First-principles data

Compound, Space group, Method, Result, experiment
LiGdAg3Ir3(SO4)8, C2, DFT (r2SCAN), density 4.98 g/cc; decomposition energy (negative if stable) 30 meV atom⁻¹; cohesive energy E_c 4.46 eV per atom, -
AgS, Pbca, r2SCAN+rVV10, density 5.89 g/cc; decomposition energy (negative if stable) 54 meV atom⁻¹; cohesive energy E_c 3.17 eV per atom, -
In4SbAs3, Pmn21, r2SCAN+rVV10, density 5.64 g/cc; decomposition energy (negative if stable) 17 meV atom⁻¹; cohesive energy E_c 3.12 eV per atom, -
Hf3Si2S, Pmmn, DFT (r2SCAN), density 10.16 g/cc; decomposition energy (negative if stable) 72 meV atom⁻¹; cohesive energy E_c 6.29 eV per atom; D(E_F) 0.30 per eV per atom, -
CaRhPdSi, Cmcm, DFT (r2SCAN), density 6.31 g/cc; decomposition energy (negative if stable) -47 meV atom⁻¹; cohesive energy E_c 5.04 eV per atom; D(E_F) 0.31 per eV per atom, -
Ni3P, I-4, DFT (r2SCAN), density 8.09 g/cc; decomposition energy (negative if stable) -16 meV atom⁻¹; cohesive energy E_c 4.76 eV per atom; D(E_F) 0.54 per eV per atom, density 7.66 g/cm³ (X-ray)
Ni8O7, P-3m1, DFT (r2SCAN), density 6.98 g/cc; decomposition energy (negative if stable) 55 meV atom⁻¹; cohesive energy E_c 4.84 eV per atom; D(E_F) 0.06 per eV per atom, -
Ga(OH)2F, P212121, vdW-DF3-opt2, density 4.15 g/cc; decomposition energy (negative if stable) -11 meV atom⁻¹, -